Simulation summary

Within DD-PBE0 on HSE06 geometries, a Si-for-In substitution neighboring a N-for-O substitution in bixbyite indium(III) oxide [No. 206] (charge +3, spin 1/2, on the In site with 6 O at a mean 2.19 Å, about C1 symmetry, nucleus: In with 6 O at 2.11 to 2.35 Å, 3.22 Å from the atom with the most spin) (remark: the isotropic part lacks core polarization) is found to have a Fermi contact hyperfine parameter a of ¹¹⁵In of 41.2 MHz and a b(¹¹⁵In) (A∥ = a + 2b) of 5.32 MHz.